First-principles data

amorphous HfO2 with 6.7 OH/nm², reaction O-[C4H12NSi]* + HfCp(OMe)3 → O-Hf(C5H5)(OMe)2* + [C4H12NSi]OMe (HfCp(OMe)3 = (cyclopentadienyl)trimethoxohafnium) at a full inhibitor layer of bis(dimethylamino)dimethylsilane (bound by SiMe2(NMe2)2 + H* → SiC4H12N* + C2H7N; 1.7 per nm²), 1.19 nm² periodic slab, gas held at 10 Pa / transition-state theory on rev-vdW-DF2//r2SCAN+rVV10 (remark: not checked against measurements; a higher saddle may lie on the way; no saddle was found; one patch of a glass that a learned potential made; the products lie above the transition state; with estimated vibrations) / log10 of the net rate per site in s⁻¹, ignoring competing reactions (150 °C) -9.1 / log10 of the net rate per site in s⁻¹, ignoring competing reactions (250 °C) -8.5 / log10 of the net rate per site in s⁻¹, ignoring competing reactions (350 °C) -8.1
bare W(110), reaction MoO2Cl2 → MoOCl2* + O* at a full inhibitor layer of butanethiol (bound by BuSH → C4H9S* + ½ H2; 6.1 per nm²), less one molecule per cell,, 1.48 nm² cell, gas at 10 Pa / transition-state theory on r2SCAN+rVV10 (remark: not checked against measurements; from a constrained structure, not a true saddle; the rate leaves out the wait in a deeper state, so may be far too fast; the reference layer relaxed to a lower form; the top may be a constrained point on the way into the layer; with estimated vibrations) / log10 of the reverse rate constant in s⁻¹ (400 °C) -13.7 / log10 of the reaction probability per collision (400 °C) 0.0
bare TiN(100) slab, reaction [C3H7O]* + MoO2Cl2 → Cl* + [C3H7O]MoO2Cl at a full inhibitor layer of isopropanol (bound by iPrOH → C3H7O* + ½ H2; 5.0 per nm²), 1.78 nm² periodic slab, gas held at 10 Pa / transition-state theory on rev-vdW-DF2//r2SCAN+rVV10 (remark: not checked against measurements; from a constrained structure, not a true saddle; in the adsorbed product the ligand only bridges to the surface; the products lie above the transition state; the top may be a constrained point on the way into the layer; with estimated vibrations) / log10 of the reverse rate constant in s⁻¹ (400 °C) 11.8
amorphous SiO2 after drying, with exposed, strained Si and a free OH coverage of 1.4 per nm², reaction Mo(PhEt)2 → Mo(PhEt)* + PhEt (with further changes of bonds; Mo(PhEt)2 = bis(ethylbenzene)molybdenum), 1.45 nm² periodic slab, gas held at 10 Pa / transition-state theory on optB88-vdW//r2SCAN+rVV10 (remark: r2SCAN+rVV10 missed its lab check on sticking probabilities; a lower path may exist; a spin crossing wasn't calculated; one patch of a glass that a learned potential made; other bonds change too; the path was followed in a higher electronic state; the saddle may be that of another motion; the slab has a lower form) / log10 of the net rate per site in s⁻¹, ignoring competing reactions (150 °C) 0.7 / log10 of the net rate per site in s⁻¹, ignoring competing reactions (250 °C) 0.4 / log10 of the net rate per site in s⁻¹, ignoring competing reactions (350 °C) 0.2 / log10 of the net rate per site in s⁻¹, ignoring competing reactions (450 °C) 0.0